DFT results

near-interface V_Si decorated with H at the Si4O5N2–Si(001) interface, in the silicon, 1.0 Å away from interface 1 by HSE (remark: one site in one model; a nearby site is lower; a lower state of another sort isn't counted; the defect moves or rebonds away from this site; not checked against measurements) → binding energy of H relative to a free H atom (positive if bound), charge state -1 before and after binding 3.55 eV
SiO2/Si(110), O atom (bonded to 2 Si at 1.62 Å with an angle of 132°; 3.3 Å from the defect's centre; 2.5 Å into the amorphous SiO2 from the interface) at a Si dangling bond (backed by three Si, a centre of the Pb family) with added F (charge 0; 0.1 Å into the Si from the interface) in a stack by HSE06 ΔSCF (remark: atoms' shifts narrowly missed their lab check; one small model of the interface) → core-level shift (CLS) of O 1s from its mean binding energy inside the pristine (defect-free) amorphous SiO2 -0.38 eV